First-principles data

Compound	Case	Method	Remark	Result
bare Co(0001) surface	surface Co atom (bonded to 9 Co, and to N and 3 Si of the adsorbate; level with the adsorbate-free surface's top heavy atom) beside reacted trisilylamine (split into H8NSi3 (on Co) and H (on Co)), coverage 1.19 × 10¹⁴ cm⁻²	RPBE ΔSCF on r2SCAN+rVV10 geometries	its lab check passed, but had no case like this; other products may be lower; about the mean of a spin-split line	Co 2p3/2 binding energy shift relative to the substrate peak -0.01 eV
Ru(0001) with one hcp-bound O atom per four top-layer Ru atoms (2×2 periodicity)	Co atom (bonded to 7 C, and to 2 Ru of the surface) of intact adsorbed CoCp(CO)2, coverage 0.99 × 10¹⁴ cm⁻²	r2SCAN ΔSCF on r2SCAN+rVV10 geometries	not checked against measurements; less sure for a transition metal in a compound	core-level Co 2p3/2 binding-energy shift (relative to Co bonded to 7 C in gaseous CoCp(CO)2, after adding the adsorbate-free surface's work function) -2.09 eV; initial-state part of the Co 2p3/2 shift (relative to Co bonded to 7 C in gaseous CoCp(CO)2, after adding the adsorbate-free surface's work function) 1.22 eV; final-state (screening) part of the Co 2p3/2 shift (relative to Co bonded to 7 C in gaseous CoCp(CO)2, after adding the adsorbate-free surface's work function) -3.31 eV
bare Rh(111) surface	Co atom (in C10H10Co2O4; bonded to 4 C and H, and to 2 Rh of the surface) of reacted dicobalt hexacarbonyl tert-butylacetylene (split into C10H10Co2O4 (on Rh) and 2 × CO (on Rh)), coverage 1.01 × 10¹⁴ cm⁻²	r2SCAN ΔSCF on r2SCAN+rVV10 geometries	not checked against measurements; other products may be lower; less sure for a transition metal in a compound	core-level Co 2p3/2 binding-energy shift (relative to Co bonded to 5 C and Co in gaseous CCTBA, after adding the adsorbate-free surface's work function) -2.87 eV; initial-state part of the Co 2p3/2 shift (relative to Co bonded to 5 C and Co in gaseous CCTBA, after adding the adsorbate-free surface's work function) -0.64 eV; final-state (screening) part of the Co 2p3/2 shift (relative to Co bonded to 5 C and Co in gaseous CCTBA, after adding the adsorbate-free surface's work function) -2.23 eV
bare CoSi2(111), ending in a Si-Co-Si trilayer	surface Co atom (bonded to 7 Si, and to C of the adsorbate; 0.3 Å below the adsorbate-free surface's top heavy atom) beside reacted Mo(CO)6 (split into C5MoO5 (on Co and Si) and CO (on Co)), coverage 0.91 per nm²	PBEsol ΔSCF on r2SCAN+rVV10 geometries	its lab check passed, but had no case like this; other products may be lower	Co 2p3/2 binding energy shift relative to the substrate peak 0.50 eV
pristine RuAl(110)	Co atom (bonded to 3 C and N, and to 2 Al and Ru of the surface) of intact adsorbed Co(CO)3(NO), coverage 1.00 × 10¹⁴ cm⁻²	r2SCAN ΔSCF on r2SCAN+rVV10 geometries	not checked against measurements; at best metastable, as a reacted form is lower; less sure for a transition metal in a compound	Co 2p3/2 XPS chemical shift with respect to Co bound to N and 3 C in gas-phase Co(CO)₃(NO), aligned to the vacuum level by adding the adsorbate-free surface's work function -4.04 eV; initial-state part of the Co 2p3/2 shift (relative to Co bonded to N and 3 C in gaseous Co(CO)3(NO), after adding the adsorbate-free surface's work function) -1.17 eV; final-state (screening) part of the Co 2p3/2 shift (relative to Co bonded to N and 3 C in gaseous Co(CO)3(NO), after adding the adsorbate-free surface's work function) -2.87 eV
bare NiAl(110)	Co atom (bonded to 7 C, and to Al of the surface) of intact adsorbed CoCp(CO)2, coverage 1.08 per nm²	r2SCAN ΔSCF on r2SCAN+rVV10 geometries	not checked against measurements; less sure for a transition metal in a compound	core-level Co 2p3/2 binding-energy shift (relative to Co bonded to 7 C in gaseous CoCp(CO)2, after adding the adsorbate-free surface's work function) -2.60 eV; initial-state part of the Co 2p3/2 shift (relative to Co bonded to 7 C in gaseous CoCp(CO)2, after adding the adsorbate-free surface's work function) 0.65 eV; final-state (screening) part of the Co 2p3/2 shift (relative to Co bonded to 7 C in gaseous CoCp(CO)2, after adding the adsorbate-free surface's work function) -3.25 eV
amorphous SiO₂ with 4.1 OH groups/nm²	Co atom (in a molecule with no bond to the surface; bonded to 7 C) of intact adsorbed CoCp(CO)2, coverage 0.69 × 10¹⁴ cm⁻²	PBEsol ΔSCF on r2SCAN+rVV10 geometries	not checked against measurements; one small patch, and a learned potential made the glass; the surface is metastable, as it has a lower form; less sure for a transition metal in a compound	core-level Co 2p3/2 binding-energy shift (relative to Co bonded to 7 C in gaseous CoCp(CO)2) -0.23 eV
bare Ir(111) surface	Co atom (bonded to 5 C, and to 3 Ir of the surface) of intact adsorbed CoCp2, coverage 0.98 × 10¹⁴ cm⁻²	PBEsol ΔSCF on r2SCAN+rVV10 geometries	not checked against measurements; partly dissociated, with a bond stretched by over 18%; less sure for a transition metal in a compound	core-level Co 2p3/2 binding-energy shift (relative to Co bonded to 7 C in gaseous CoCp(CO)2, after adding the adsorbate-free surface's work function) -2.22 eV
OH-terminated m-HfO₂(1̄11) (terminal OH: 2.3 nm⁻², bridging OH: 2.3 nm⁻²)	Co atom (bonded to 7 C, and to Hf of the surface) of intact adsorbed CoCp(CO)2, coverage 0.76 × 10¹⁴ cm⁻²	PBEsol ΔSCF on r2SCAN+rVV10 geometries	not checked against measurements; a bond of the surface opens; less sure for a transition metal in a compound	core-level Co 2p3/2 binding-energy shift (relative to Co bonded to 7 C in gaseous CoCp(CO)2) -1.40 eV